Simulation summary

Within r2SCAN+DMFT at 600 K with a fixed double counting, Lu2Co2Zn [Cmmm] is found to have a resistivity change with the assumed scattering rate scaled by 0.1 of 82 %.
Co2Ge (dicobalt germanide) [Pnma] was studied in r2SCAN+DMFT at 600 K with a fixed double counting, where its resistivity change with the assumed scattering rate scaled by 0.1 equals 55 %.
6H-perovskite Ru2InBa3O9 was studied in r2SCAN+DMFT at 600 K, where its resistivity change with the assumed scattering rate scaled by 0.1 equals 14 % and its κe(600 K) from paramagnetic DMFT equals 0.4 W/(m K).
Within PBEsol+DMFT at 600 K, Mn2Ag3Sr4O4S4 [Ibam] is found to have a resistivity change with the assumed scattering rate scaled by 0.1 of 7 %, a κe(600 K) from paramagnetic DMFT of 0.6 W/(m K) and a thermoelectric power factor S²σ of the paramagnetic phase at 600 K from DMFT of 0.0 μW/(cm K²).
Within r2SCAN+DMFT at 600 K with a fixed double counting, Fe9Nb2Tb [R-3m] is found to have a resistivity change with the assumed scattering rate scaled by 0.1 of 9 %, a thermoelectric power factor S²σ of the paramagnetic phase at 600 K from DMFT of 0.1 μW/(cm K²) and a κe(600 K) from paramagnetic DMFT of 15.2 W/(m K).
Co9Ge4B2 [I-42m] was studied in r2SCAN+DMFT at 600 K with a fixed double counting, where its resistivity change with the assumed scattering rate scaled by 0.1 equals 64 %.
Nd4Mg3Co2 [P2/m] was studied in r2SCAN+DMFT at 600 K with a fixed double counting, where its resistivity change with the assumed scattering rate scaled by 0.1 equals 81 %.
PdFe5 [Cmmm] was studied in r2SCAN+DMFT at 600 K with a fixed double counting, where its resistivity change with the assumed scattering rate scaled by 0.1 equals 7 %, its thermoelectric power factor S²σ of the paramagnetic phase at 600 K from DMFT equals 0.0 μW/(cm K²) and its κe(600 K) from paramagnetic DMFT equals 17.0 W/(m K).
GdRuSb2 [P4/nmm] was studied in r2SCAN+DMFT at 600 K with a fixed double counting, where its resistivity change with the assumed scattering rate scaled by 0.1 equals 89 %.
Within r2SCAN+DMFT at 600 K with a fixed double counting, CoHfGe [P-62m] is found to have a resistivity change with the assumed scattering rate scaled by 0.1 of 65 %.
L10 PdMn was studied in r2SCAN+DMFT at 600 K with a fixed double counting, where its resistivity change with the assumed scattering rate scaled by 0.1 equals 12 %, its thermoelectric power factor S²σ of the paramagnetic phase at 600 K from DMFT equals 5.0 μW/(cm K²) and its κe(600 K) from paramagnetic DMFT equals 13.3 W/(m K).
Within r2SCAN+DMFT at 600 K with a fixed double counting, LaCoSb2 [P4/nmm] is found to have a resistivity change with the assumed scattering rate scaled by 0.1 of 63 %.
Fe4Mn3 [I4/mmm] was studied in r2SCAN+DMFT at 600 K with a fixed double counting, where its resistivity change with the assumed scattering rate scaled by 0.1 equals 5 %, its thermoelectric power factor S²σ of the paramagnetic phase at 600 K from DMFT equals 0.1 μW/(cm K²) and its κe(600 K) from paramagnetic DMFT equals 15.2 W/(m K).
Within r2SCAN+DMFT at 600 K with a fixed double counting, IrV7 [Im-3m] is found to have a resistivity change with the assumed scattering rate scaled by 0.1 of 82 %.
BiRu2O7 [I212121] was studied in r2SCAN+DMFT at 600 K, where its resistivity change with the assumed scattering rate scaled by 0.1 equals 34 %, its κe(600 K) from paramagnetic DMFT equals 7.8 W/(m K) and its thermoelectric power factor S²σ of the paramagnetic phase at 600 K from DMFT equals 0.0 μW/(cm K²).
Al3FeMn2 [P4/mmm] was studied in r2SCAN+DMFT at 600 K with a fixed double counting, where its resistivity change with the assumed scattering rate scaled by 0.1 equals 9 %, its thermoelectric power factor S²σ of the paramagnetic phase at 600 K from DMFT equals 0.0 μW/(cm K²) and its κe(600 K) from paramagnetic DMFT equals 11.3 W/(m K).
Co4Mn3Si [I4/mmm] was studied in r2SCAN+DMFT at 600 K with a fixed double counting, where its resistivity change with the assumed scattering rate scaled by 0.1 equals 6 %, its thermoelectric power factor S²σ of the paramagnetic phase at 600 K from DMFT equals 0.7 μW/(cm K²) and its κe(600 K) from paramagnetic DMFT equals 9.1 W/(m K).
Co20Al3B6 [Fm-3m] was studied in r2SCAN+DMFT at 600 K with a fixed double counting, where its resistivity change with the assumed scattering rate scaled by 0.1 equals 36 % and its κe(600 K) from paramagnetic DMFT equals 14.6 W/(m K).
TaMn3Ni12 [Im-3m] (double counting: fixed, bands: r2scan, kelvin: 600) was studied in r2SCAN+DMFT at 600 K with a fixed double counting, where its resistivity change with the assumed scattering rate scaled by 0.1 equals 23 % and its κe(600 K) from paramagnetic DMFT equals 13.9 W/(m K).
CoNd2N3 [Immm] was studied in r2SCAN+DMFT at 600 K with a fixed double counting, where its resistivity change with the assumed scattering rate scaled by 0.1 equals 40 %, its thermoelectric power factor S²σ of the paramagnetic phase at 600 K from DMFT equals 5.7 μW/(cm K²) and its κe(600 K) from paramagnetic DMFT equals 5.0 W/(m K).
Ga2Fe5Si [C2/m] (double counting: fixed, bands: r2scan, kelvin: 600) was studied in r2SCAN+DMFT at 600 K with a fixed double counting, where its resistivity change with the assumed scattering rate scaled by 0.1 equals 7 % and its κe(600 K) from paramagnetic DMFT equals 11.6 W/(m K).
Co6Si2B [P-62m] (j: 1.3, double counting: fixed, bands: r2scan, kelvin: 600) was studied in r2SCAN+DMFT at 600 K with J = 1.3 eV and a fixed double counting, where its resistivity change with the assumed scattering rate scaled by 0.1 equals 35 % and its κe(600 K) from paramagnetic DMFT equals 18.4 W/(m K).
Mn2RbSe4 [P2/m] was studied in r2SCAN+DMFT at 600 K with a fixed double counting, where its resistivity change with the assumed scattering rate scaled by 0.1 equals 7 %, its thermoelectric power factor S²σ of the paramagnetic phase at 600 K from DMFT equals 3.8 μW/(cm K²) and its κe(600 K) from paramagnetic DMFT equals 2.2 W/(m K).